Compound; Symmetry; Case; Theory; Remark; Specific surface energy [J/m2]
(11-20) Al2Cu4Ni surface; R3m; 5.3 Å film; HSE06; doubtful: it includes the strain energy of another functional's geometry; 1.42
(11-20) BaF6Ti surface; R-3m; 14.8 Å film; PBEsol; -; 0.18
Cs3VO2S2; Imm2; (100) surface, 9.8 Å film; MACE-MPA-0 (machine-learned potential); doubtful: the cells may differ in a second way, such as a distortion that only some of them made, so their differences needn't come from the stated change; 0.16
(001) B3TaV surface; Cmcm; 6.1 Å film; r2SCAN; -; 3.32
(001) Ca4Se5Y surface; I4/mmm; 14.6 Å film; HISS; doubtful: it includes the strain energy of another functional's geometry; 0.41
(110) Au2Pd8Te surface; C2/m; 7.8 Å film; PET-MAD-S 1.6 (machine-learned potential); -; 1.47
(11-20) Mg3N2 surface; R-3c; 10.8 Å film; SevenNet-0 (machine-learned potential); -; 1.30
(110) Ga2IrZr surface; Cmcm; 7.7 Å film; r²SCAN+rVV10; -; 2.34